We ran DFT (r2SCAN) on a Ga atom (bonded to 6 O; 3.41 Å from the defect) at an O vacancy holding two H (charge 0; as two H on metals; the missing O was bonded to 3 Ga; nearest metals Ga at 1.7 Å, Ga at 1.9 Å, Ga at 2.3 Å, Ga at 3.3 Å and Ga at 3.4 Å) in amorphous Ga-Zn-O with Ga:Zn = 5:1 (remark: such values missed their lab check; a learned potential made the glass) and found that its quadrupole coupling C_Q of ⁷¹Ga is 26.6 MHz and its field-gradient asymmetry η is 0.26.
We ran DFT (r2SCAN) on a Ga atom (bonded to 4 O; 3.02 Å from the defect) at interstitial H (charge +1; as a hydroxyl; nearest metals Ga at 2.3 Å, Ga at 2.4 Å, Ga at 2.7 Å, Ga at 3.0 Å and Ga at 3.0 Å) in amorphous In-Ga-Zn oxide (In:Ga:Zn = 1:4:1) (remark: such values missed their lab check; a learned potential made the glass) and found that its quadrupole coupling C_Q of ⁷¹Ga is 12.0 MHz and its field-gradient asymmetry η is 0.73.
When a Ga atom (bonded to 5 O at 1.83 to 2.22 Å) in amorphous Ga2O3 (defect-free, quenched sample 8) is calculated with r2SCAN with semicore states (remark: such values missed their lab check; a learned potential made the glass), the quadrupole coupling C_Q of ⁷¹Ga is 23.3 MHz.
When a Ga atom (bonded to 6 O at 1.86 to 2.29 Å) in amorphous In-Ga-O with In:Ga = 1:5 (quenched, defect-free, sample ID 8) is calculated with r2SCAN with semicore states (remark: such values missed their lab check; a learned potential made the glass), the quadrupole coupling C_Q of ⁷¹Ga is -15.4 MHz.
When a Ga atom (with a share of the trapped electrons; neighbours O at 1.88, 1.91 and 2.04 Å; nearest metal Zn at 2.37 Å; 5.64 Å from the defect) at interstitial H (charge -1; as a hydroxyl; nearest metals Ga at 2.4 Å, Ga at 2.4 Å, Ga at 2.6 Å, Ga at 2.9 Å and Ga at 3.0 Å) in amorphous Ga-Zn oxide (Ga:Zn = 2:1) is calculated with HSE06 on r2SCAN geometries (remark: such values missed their lab check; a learned potential made the glass; metals trap two of the electrons; includes a lasting rearrangement of the glass), the quadrupole coupling C_Q of ⁷¹Ga is -30.3 MHz and the field-gradient asymmetry η is 0.67.
We ran r2SCAN with semicore states on a Ga atom (bonded to 5 O at 1.89 to 1.99 Å) in amorphous In-Ga-O with In:Ga = 1:2 (quenched, defect-free, sample ID 5) (remark: such values missed their lab check; a learned potential made the glass) and found that its quadrupole coupling C_Q of ⁷¹Ga is -11.6 MHz.
We ran DFT (r2SCAN) on a Ga atom (bonded to 4 O; 3.62 Å from the defect) at an O vacancy holding one H (charge -1; as H on metal; the missing O was bonded to 3 In and 1 Zn; nearest metals In at 1.7 Å, Zn at 1.7 Å, In at 2.1 Å, In at 2.5 Å and Ga at 3.6 Å) in a-InGaZnO4 (remark: such values missed their lab check; a learned potential made the glass; it may ionize in a larger cell; metals trap two of the electrons, and in HSE06 such forms are almost never as stable as charge +1) and found that its quadrupole coupling C_Q of ⁷¹Ga is -13.9 MHz and its field-gradient asymmetry η is 0.81.